| Formula | Symmetry | Theory | Result |
|---|---|---|---|
| SY4Zn2 | C2/m, monoclinic | DFT (r2SCAN) | C44 34.8 GPa; C55 43.1 GPa; C66 57.9 GPa; C15 1.3 GPa; C25 3.2 GPa; C35 2.4 GPa |
| Cl2Zr | P-1, triclinic | r2SCAN+rVV10 | energy above the ground-state hull 77 meV/atom; cohesion energy 4.83 eV/atom; crystal density 3.80 g/cm^3 |
| Y6PTe5 | C2/m | r2SCAN+rVV10 | C46 17.9 GPa |
| CdCoGd4 | F-43m, cubic | DFT (r2SCAN) | atomic volume 26.3 Å^3/atom |
| NaMgP | P4/nmm | DFT (r2SCAN) | CBM effective mass 0.40 m₀ |
| CaTaGe3 | P63/mmc | DFT (r2SCAN) | unscreened intraband plasma energy 3.35 eV; lowest principal unscreened plasma frequency 2.98 eV; lowest plasmon energy 16.08 eV; absorptance averaged over the solar spectrum in the opaque limit 48 %; luminous transmittance of a 10 nm thick film 24 %; bandwidth of hyperbolic dispersion 0.00 eV |
| O6PbSr2Ti | P2_1/c, monoclinic | DFT (r2SCAN) | electron effective mass at 6° from the normal to the ab plane 0.46 m₀; b-axis electron effective mass 0.50 m₀; effective mass mn* for electrons 6° away from the a axis 0.53 m₀ |
| AlMg | Cmcm, orthorhombic | DFT (r2SCAN) | DOS at the Fermi level 0.37 per eV per atom |
| Mn2TiV6 | C2/m, monoclinic | DFT (r2SCAN) | maximum ρλ over the transport axes 13.9 ×10⁻¹⁶ Ω m² |
| FeNb3Ta2 | Cmmm, orthorhombic | DFT (r2SCAN) | magnitude of ms(Fe) with SOC 1.99 μB |
| Mg2Pd3Pt | Cmmm, orthorhombic | DFT (r2SCAN) | mean net atomic charge of Mg from Bader analysis 1.60 e; mean net atomic charge of Pd from Bader analysis -0.78 e; mean net atomic charge of Pt from Bader analysis -0.86 e |
| GeSSb | Pnna, orthorhombic | r2SCAN+rVV10 | b-axis electron effective mass 0.39 m₀; electron mass parallel to the c-axis 0.42 m₀; effective electron mass in the a direction 0.55 m₀ |